We ran DFT (r2SCAN) on Ta2WMo6 in #12 and found that its DOS near EF (about ±0.2 eV) is 0.463 states/eV per atom.